Calculated properties

crystal	symmetry	system	functional	computed direct band gap [eV]	experiment
InGaO3	Cm	+3% uniaxial strain along [010], other dimensions held	HSE06@PBE	2.749	unstrained InGaO3 (β-Ga2O3 type, C2/m): band gap = 3.3 eV (approximate)